Simulation summary

Calculations on titanium impurity at the CSL Σ5 (210)[001] symmetric tilt boundary in fcc rhodium (solute at its minimum-energy site, area per solute 0.81 nm²) with r²SCAN yield a nearest Rh neighbor distance of the Ti solute of 2.55 Å, a Bader charge of the Ti solute of 1.55 e and a Ti solute Voronoi volume of 13.7 Å^3.
With r²SCAN, we obtain for Al-substituting Ti at the [001] symmetric tilt Σ5 (310) grain boundary in CsCl-type RhAl (solute at its minimum-energy site, area per solute 0.84 nm²) a nearest Rh neighbor distance of the Ti solute of 2.47 Å, a nearest Al neighbor distance of the Ti solute of 2.96 Å and a Ti solute Voronoi volume of 14.6 Å^3.